Computed values

- Ga4NAsSb2 (P3m1): DFT-r2SCAN volume 23 A^3/atom
- Hf3Ta4N7 (C2/m): SOGGA electronic density of states near the Fermi level (within about 0.4 eV) 0.298 states/eV per atom
- Li2MgSnS4 (I-4): mBEEF (remark: doubtful: it includes the strain energy of another functional's geometry) enthalpy of formation -1.2 eV per atom
- Hf4TiVN4 (Cm): v2-sregTM electronic density of states near the Fermi level (within about 0.2 eV) 0.469 states/eV per atom